Computed values

When InGaGe2O7 (space group Imma) is calculated with DFT-HSE06, the calculated electronic band gap is 2.88 eV.